Ca2Ir3Al [R-3m] | r²SCAN (remark: metallic, and in good metals electrons carry most of the heat) | bulk over shear modulus 2.63 | longitudinal sound speed 4.54 km/s | transverse sound speed 2.28 km/s | mean sound speed 2.56 km/s | Debye temperature 292 K | minimum lattice thermal conductivity 0.74 W/(m K)
Y6C2TeS3 [C2/m] | r²SCAN | elastic constant (C46) -8.3 GPa
Rh12Ir3Pt [P4/mmm] | r²SCAN | states at the Fermi level per eV per atom of its element (Rh 4d) 1.13 | states at the Fermi level per eV per atom of its element (Ir 5d) 1.06 | states at the Fermi level per eV per atom of its element (Pt 5d) 0.84
La2MgAu4Si3 [P-4m2] | r²SCAN | volume 20.3 Å³ per atom
MgZn2Ga2 [I4/mmm] | r²SCAN | plasma frequency 7.36 eV | rms Fermi velocity 12.4 ×10⁵ m/s | resistivity times mean free path 11.9 ×10⁻¹⁶ Ω m² | lowest plasma frequency 5.43 eV | highest plasma frequency 8.15 eV | resistivity times mean free path along best axis 9.83 ×10⁻¹⁶ Ω m²
LaRuO4F [C2/m] | r²SCAN | elastic constant (C44) 4.6 GPa | elastic constant (C55) 24.3 GPa | elastic constant (C66) 3.4 GPa | elastic constant (C15) 11.3 GPa | elastic constant (C25) -3.9 GPa | elastic constant (C35) 5.1 GPa
Hf2WNi [P4/mmm] | r²SCAN | interband ε2 (0.5 eV) 63 | interband ε2 (0.75 eV) 52 | interband ε2 (1 eV) 35 | interband ε2 (1.25 eV) 27 | interband ε2 (1.5 eV) 25 | interband ε2 (2 eV) 20
Cu2O(SeO4) [C2/c] | r²SCAN | density 5.02 g/cm³
Cu3V2F12·12H2O [P-1] | r2SCAN+U | bulk modulus 34 GPa
SrHfSiO5 [C2/c] | r2SCAN shifted to the HSE06 gap | refractive index at 589 nm (nearly perpendicular to the bc plane) 1.77 | refractive index at 589 nm (along b) 1.81 | refractive index at 589 nm (at 7° from c) 1.83
Ba3InPu2O9 [P-3m1] | r²SCAN | magnetisation 0.34 T | spin polarisation at Fermi level 100 %
RuAuZn2 [P4/mmm] | r²SCAN | quadrupole coupling size (Zn) 6.49 MHz | highest NQR line (Zn) 1.95 MHz
β-LiAsSe2 | r²SCAN | mean Bader basin volume (Li) 4.1 Å³ | mean Bader basin volume (As) 20.5 Å³ | mean Bader basin volume (Se) 33.2 Å³
La2Pd6Au [P-3m1] | r²SCAN | unscreened plasma energy of free electrons 2.87 eV | least unscreened plasma energy over polarisations 2.32 eV | lowest plasmon 9.01 eV | sunlight absorbed by an opaque piece 46 % | daylight through a 10 nm film 24 % | width of hyperbolic range 0.00 eV
CoInPaS3 [Cmcm] | r²SCAN | states at the Fermi level 0.22 per eV per atom
Y3ScZn2 [P4/mmm] | r²SCAN | interband ε2 (0.5 eV) 32 | interband ε2 (0.75 eV) 24 | interband ε2 (1 eV) 27 | interband ε2 (1.25 eV) 28 | interband ε2 (1.5 eV) 18 | interband ε2 (2 eV) 15
Mg2NbNi3Sb3 [Cc] | r²SCAN | mean electron effective mass 1.10 electron masses
Mg3In4 [I4/mmm] | r²SCAN | mean Bader charge (Mg) 1.34 e | mean Bader charge (In) -1.00 e
Au5In2Ga [P1] | r²SCAN | permittivity at 633 nm (ε1) -22 | permittivity at 633 nm (ε2) 22
Zr3Rh2IrAl3 [P-62m] | r²SCAN | nearest neighbours (Ir–Al) 2.54 Å | nearest neighbours (Rh–Al) 2.67 Å | nearest neighbours (Zr–Rh) 2.80 Å
RbNaSn2Br6 [R3] | r2SCAN + SOC | valence spin splitting 0.00 meV | valence spin splitting coefficient α 0.17 eV Å | conduction spin splitting 210 meV | conduction spin splitting coefficient α 1.4 eV Å
Ba7Sr5W4N16 [P21] | r2SCAN shifted to the HSE06 gap | refractive index at long wavelengths 2.26 | electronic permittivity 5.13 | refractive index at 589 nm 2.37 | birefringence at long wavelengths 0.034 | birefringence at 589 nm 0.040 | Abbe number 15
Rb3ErY2Se6 [C2/m] | HSE (remark: 4f levels left out) | calculated band gap 2.76 eV
Zn2GaAl2 [C2/m] | r²SCAN | mean Bader basin volume (Zn) 16.6 Å³ | mean Bader basin volume (Ga) 19.5 Å³ | mean Bader basin volume (Al) 14.5 Å³